DFT results

We ran DFT-HSE06 on a (010)-oriented film of BeHg4Te5 (around 9 Å in thickness, indices relative to the ordered structure's axes, outermost Te exchanged for S) and found that its calculated E_gap is 1.23 eV.

We ran GFN1-xTB (tight binding) on Ga6As3P2Sb (Cm) and found that its ΔE_mix vs. Cm Ga6P5Sb and Cm Ga6As5Sb is -2.998 meV/atom.

When Si3CO8 (C2) is calculated with DFT-r2SCAN (remark: doubtful), the orientationally averaged effective hole mass (harmonic average) is 5.406 m₀.

We ran DFT-HSE06 on CrO3Sr2 (#71) and found that its maximum atom-resolved spin moment is 3.495 Bohr magnetons.

We ran DFT-PBEsol on gallium incorporated on the manganese sublattice in MnN (#139) (substitution level 1/16) and found that its lattice parameter a is 2.908 Å, its unit-cell edge length c is 4.065 Å, its average distance from the dopant site to its 6 nearest neighbors is 2.060 Å and its change in average atomic volume is 0.973 %.

When Pd5Se4 (#14) is calculated with PET-OMAD-S (machine-learned potential), the shear modulus (VRH average) is 22.40 GPa, the VRH Young's modulus is 63.21 GPa, the Poisson's ratio (Voigt–Reuss–Hill average) is 0.411, the polycrystalline longitudinal sound velocity is 4.152 km/s, the transverse elastic wave velocity in the polycrystal is 1.615 km/s and the Debye temperature derived from elastic moduli is 207.2 K.

We ran DFT-r2SCAN on the (001) BaP2Pd8 surface (#12) (7.5 Å thick film) and found that its average nearest-neighbor distance is 2.385 Å, its separation of the film's two opposite outermost atomic planes is 5.595 Å and its min. internuclear distance is 2.223 Å.

We ran WC on Cd3Mg2Se2Te3 (#119) (remark: doubtful: it includes the strain energy of another functional's geometry) and found that its formation energy is -0.62 eV/atom.

We ran DFT-PBEsol on Hg7Se4Te4Zn (#156) and found that its ΔE_mix vs. P3m1 Zn2SeTe and P3m1 Hg2SeTe is 8.553 meV/atom.

We ran DFT-PBEsol on a (10-10)-oriented film of Pt2Sc3 (~12 Å thick, outermost Pt replaced by Ag) and found that its average DOS within approximately ±0.2 eV of the Fermi level is 0.943 states/eV per atom.

We ran DFT (LDA) on Al2NiRh (#123) (remark: doubtful: it includes the strain energy of another functional's geometry) and found that its formation energy is -0.83 eV/atom.

We ran SG4 on a neutral carbon vacancy (next to 3 Hf and 3 Mo) in C3Hf4MoN2 (#166) (30 atoms per supercell, pure elements as reference) (remark: doubtful: it includes the strain energy of another functional's geometry) and found that its defect formation enthalpy ΔHf is 0.51 eV.

We ran r²SCAN+D3(BJ)-ATM on the (10-11) BiO12Sc6 surface (#148) (11.9 Å thick film) and found that its average DOS within approximately ±0.2 eV of the Fermi level is 0.429 states/eV per atom.

When P substituting for O in magnetite (Fe3O4) (Fd-3m) (12.5% P) is calculated with DFT-r2SCAN (remark: doubtful: the cells may be in different spin or electronic states, so their differences needn't come from the stated change), the cell spin magnetic moment is 17 Bohr magnetons.

We ran DFT-HSE06 on the (100) surface of CdHg4S2Se3 (Imm2) (8.5 Å film) and found that its valence band maximum below the vacuum level is 5.99 eV.

We ran SevenNet-0 (machine-learned potential) on InSTe (#63) (remark: doubtful: it relaxed to a cell whose proportions differ from the given one's by over 8%; without LO-TO splitting) and found that its top zone-centre optical mode is 228 cm⁻¹.

When B6NiTa8 (#12) (long dopant–dopant distance) is calculated with r²SCAN+SOC, the average DOS within approximately ±0.4 eV of the Fermi level is 0.399 states/eV per atom.

When Bi2Rh2Sr (#11) is calculated with DFT-HSE06, the average DOS within approximately ±0.2 eV of the Fermi level is 0.401 states/eV per atom.

In the lab, Fe (Im-3m) shows an ordered moment of 2.18 μB (for Fe, spin moment, 3d plus 4s, neutron diffraction). When bcc Fe is calculated with DFT-PBEsol, the average DOS within approximately ±0.4 eV of the Fermi level is 0.929 states/eV per atom, the spin polarisation in the vicinity of the Fermi level is 35.86 % and the maximum atom-resolved spin moment is 2.142 Bohr magnetons.

We ran r²SCAN+SOC on Rh2Sn2Sr (#139) and found that its calculated E_gap is 0.00 eV.

We ran DFT-PBEsol on BZr2 (#12) and found that its average DOS within approximately ±0.4 eV of the Fermi level is 0.739 states/eV per atom, its shear modulus (VRH average) is 71.65 GPa, its VRH Young's modulus is 181.7 GPa, its Poisson's ratio (Voigt–Reuss–Hill average) is 0.268, its polycrystalline longitudinal sound velocity is 5.883 km/s and its transverse elastic wave velocity in the polycrystal is 3.311 km/s.

We ran BEEF-vdW on Co substituting for Ni in Ti5Ni4P4 (P-1) (1 in 8) and found that its average DOS within approximately ±0.4 eV of the Fermi level is 0.723 states/eV per atom.

We ran DFT-HSE06 on a (100)-oriented film of Co2NiTa (~9 Å thick, outermost Co replaced by Cu) and found that its magnetic moment per atom is 0.28 μB per atom.

We ran OFR2 on PdTa3 (#223) and found that its average DOS within approximately ±0.4 eV of the Fermi level is 1.002 states/eV per atom.

We ran DFT-HSE06 on platinum incorporated on the titanium sublattice in AlCTi2 MAX phase (with 25% platinum) and found that its average DOS within approximately ±0.4 eV of the Fermi level is 0.357 states/eV per atom.

When the (11-20) surface of BaCuTeO6 (P312) (7.7 Å film) is calculated with SG4, the average DOS within approximately ±0.2 eV of the Fermi level is 0.676 states/eV per atom.

We ran BLYP on Hf substituting for In in PtIn2 (Fm-3m) (1 in 16) (remark: doubtful: it includes the strain energy of another functional's geometry) and found that its ΔE_sub is -1.13 eV.

We ran HSE06+D3(BJ) on gold incorporated on the selenium sublattice (site 1 of 3) in HfSe3 (#11) (substitution level 1/24) and found that its ΔE_sub is 1.22 eV.

We ran PET-OMat-S (machine-learned potential) on MnRh6In5 (Cmmm) and found that its shear modulus (VRH average) is 55.08 GPa, its VRH Young's modulus is 147.1 GPa, its Poisson's ratio (Voigt–Reuss–Hill average) is 0.336, its polycrystalline longitudinal sound velocity is 4.614 km/s, its transverse elastic wave velocity in the polycrystal is 2.296 km/s and its Debye temperature derived from elastic moduli is 301.2 K.

When Sc substituting for Hf (3-fold site) in Hf5Co2Sb (Fmmm) (1 in 20) is calculated with DFT-PBEsol (remark: doubtful: it relaxed to a cell whose proportions differ from the given one's by over 8%), the ΔE_sub is -0.17 eV.

When a neutral hafnium vacancy in a sheet of HfSe6TaZr (36 atoms per supercell, pure elements as reference) is calculated with PET-OMAD-S (machine-learned potential), the defect formation enthalpy ΔHf is 4.44 eV.

We ran DFT-PBEsol on a neutral Pb vacancy in Cs2Pb2STe2 (C2/m) (28-atom cell, from the pure elements) and found that its defect formation enthalpy ΔHf is 0.97 eV.